Calculated properties

Task: estimate the vdW-DF3-opt2 result for Sn2AgAu3In2Bi2 (P3m1) (remark: doubtful: it includes the strain energy of another functional's geometry).
Answer: excess enthalpy over a mechanical mixture of P3m1 SnAu₂InBi and P3m1 SnAg₂InBi 8.404 meV/atom